the reaction Zn(C2H5)* + H* → Zn* + C2H6* on Pt(111); harmonic transition-state theory on rev-vdW-DF2 (remark: this method missed its lab check on barriers); log10 of the forward rate constant in s⁻¹ (200 °C, per site at unit coverages): 2.8; log10 of the forward rate constant in s⁻¹ (300 °C, per site at unit coverages): 4.5; log10 of the forward rate constant in s⁻¹ (400 °C, per site at unit coverages): 5.6; log10 of the backward rate constant in s⁻¹ (300 °C, per site at unit coverages): 3.6
a 4-atom Mn cluster on Ru(0001), with a full layer of H in fcc hollows, lowest form found, unreacted with the surface; DFT (PBEsol) (remark: the same calculation in r2SCAN+rVV10 missed its lab check; a larger cell may hold a lower, longer shape; rests on an intact structure that is metastable against reacting with the surface); binding energy per atom against isolated adatoms (positive if bound): 0.44 eV; energy to detach one atom as an isolated adatom: 0.57 eV; binding energy per atom against free atoms (positive if bound): 3.46 eV; energy to split into adsorbed clusters of 2 and 2 atoms: 0.97 eV
polar orthorhombic (Pca21) Hf0.5Zr0.5O2 with Ga on 12.5% of the cation sites and compensating vacancies on 3.12% of the O sites, on a (001) polar-phase template at +2% epitaxial strain, in its own energetically favored orientation, one Hf14Zr14Ga4O62 quasirandom configuration; r2SCAN+rVV10 (remark: not checked against measurements); shortest edge of the pseudocubic cell: 4.965 Å; middle edge of the pseudocubic cell: 5.115 Å; longest edge of the pseudocubic cell: 5.356 Å
hydroxylated α-Al2O3(0001), with 5.1 terminal OH and 5.1 bridging OH per nm², reaction O-H* + GaMe3 → O-GaMe2* + CH4 (first ligand exchange), slab area 1.37 nm² per cell; RPBE//r2SCAN+rVV10 (remark: not checked against measurements; includes a rearrangement after desorption); desorption energy of the gaseous product: 0.01 eV
clean InSb (110) facet, neutral Al atom on In's site, periodic surface cell, 1.80 nm²; rev-vdW-DF2//r2SCAN+rVV10 (remark: r2SCAN+rVV10 missed its lab check); segregation energy from the sixth atomic layer to the top atomic layer (negative if favourable): 0.27 eV; segregation energy from the sixth atomic layer to the second atomic layer (negative if favourable): 0.02 eV; segregation energy from the sixth atomic layer to the third atomic layer (negative if favourable): -0.01 eV; segregation energy from the sixth atomic layer to the fourth atomic layer (negative if favourable): 0.00 eV
4H-SiC in P63mc, Pd on Si's site, 4H polytype, charge 0, spin 1, on the hexagonal site of Si, about Cs symmetry, nucleus: Pd with 4 C at 2.03 to 2.10 Å, part of the defect and with the most spin; r2SCAN on HSE06 geometries (remark: the ground state is unsure); net spin on the atom (in its Voronoi cell): 0.586 electrons
diamond cubic Si, pair made of a C interstitial defect and a substitutional Ge atom, total magnetic moment 0 μB for q = 0 and 1 μB for q = -1; HISS; mass-weighted displacement ΔQ between the charge states (0/-1): 1.63 amu^½ Å; largest displacement of an atom between the charge states (0/-1): 0.28 Å
aqueous HO2⁻ etching step that cleaves the Si-O bond of Si(CH3)2(OH)-OSiH3 (low-k organosilicate cluster model) while keeping the O-O bond of HO2⁻, associative attack at 1 molar etchant, with 3 more water molecules included explicitly; PBE0-D3(BJ)/SMD//B3LYP-D4 (remark: this method missed its lab check; the change with temperature is unreliable); log10 of the Eyring rate per bond in s⁻¹ (80 °C, 1 mol/L of etchant): 2.4
BiSbTe3 in P2/m, Sr on Sb's site, an ordered alloy; r2SCAN+rVV10; distance from the Sr atom to its nearest neighbour, Te (charge -1): 3.22 Å; displacement of the Sr atom from the lattice site (charge -1): 0.03 Å
diamond-cubic Ge, pair made of a substitutional In atom and a substitutional Al atom, total magnetic moment 1 μB for q = -1 and 0 μB for q = -2; HISS (remark: the pair isn't bound at some charges; such values missed their lab check); vertical emission energy if radiative (electron capture at charge -1): 0.26 eV; vertical photoionization energy (electron release from charge -2): 0.64 eV; vertical emission energy if radiative (hole capture at charge -2): 0.42 eV; vertical photoionization energy (hole release from charge -1): 0.80 eV
the first transition state in the aqueous cleavage of the Si-N bond of Si(OSiH3)2(NH2)-NHSiH3 (a cluster model of silicon oxynitride) by H3PO4 with H3O⁺, 3 further explicit waters, etchant at 1 mol/L, its parts already together, associative path; at this point: Si-O forms; B3LYP-D4/C-PCM; Si-N distance (bond to the leaving group): 1.709 Å; magnitude of the imaginary frequency: 67 cm-1; Si-O distance (forming bond): 2.272 Å; angle between the forming bond and the bond to the leaving group: 85 degrees
monoclinic HfO2 in P21/c, #14, pair made of a Cu interstitial defect and La on the Hf site, charge -1, spin 1/2, about C1 symmetry, nucleus: Hf with 7 O at 2.03 to 2.29 Å, 4.31 Å from the atom with the most spin; r2SCAN on HSE06 geometries (remark: hardly checked against measurements for such a metal; this charge is never the stable one; the orbital term is left out, and may be large; the isotropic part lacks core polarization); isotropic ¹⁷⁷Hf hyperfine coupling a: 46.8 MHz; axial ¹⁷⁷Hf hyperfine coupling b (A∥ = a + 2b): 1.32 MHz
germanium vacancy close to the interface between SiO2 and Si0.75Ge0.25(110) strained to the Si lattice constant, Si0.75Ge0.25 side of interface 2, depth 2.6 Å, 4 Si first neighbours; HSE06 hybrid DFT (remark: one site in one model; includes a wider rearrangement of the stack; the defect moves or rebonds away from this site; not converged with the cell's size; this method missed its lab check); effective correlation energy U (charge -1): 0.26 eV
Ru2Al3 in I4/mmm, #139, vacancy-mediated migration of Mo, substitutional on the Ru site, paired with a Ru vacancy, chemical potentials limited by the elemental phases or spontaneous vacancy formation, competing compounds neglected; PBEsol on r2SCAN geometries (remark: the same calculation in r2SCAN missed its lab check; an upper bound; diffusion in real samples may be far faster); activation energy of diffusion with equilibrium vacancies (Ru-rich): 5.39 eV; activation energy of diffusion with equilibrium vacancies (Al-rich): 3.71 eV
c-BN, pair made of Si on the B site and C on the B site, charge +1, spin 1/2, about Cs symmetry, nucleus: Si with 4 N at 1.63 to 1.69 Å, part of the defect, 2.84 Å from the atom with the most spin; r2SCAN on HSE06 geometries (remark: this charge is never the stable one; the isotropic part lacks core polarization); isotropic ²⁹Si hyperfine coupling a: 6.37 MHz; axial ²⁹Si hyperfine coupling b (A∥ = a + 2b): 0.61 MHz
solid In(C13H30N3S)(Me)2 (C13H30N3S has SMILES CC(C)(C)N=S(C)(=NC(C)(C)C)[N-]C(C)(C)C), molecular crystal, space group P21/c, 8 formula units per primitive cell, hypothetical packing copied from the Al analogue, an ordered model of a disordered crystal; PBE0-D4//rev-vdW-DF2 (remark: the same calculation in rev-vdW-DF2 missed its lab check on differences between like compounds; the real compound may be bridged, and far less volatile); static sublimation energy (no vibrations): 96.6 kJ/mol; sublimation enthalpy at 298 K (estimated as the static energy minus 2RT): 91.6 kJ/mol; D4 dispersion part of the static sublimation energy: 107.0 kJ/mol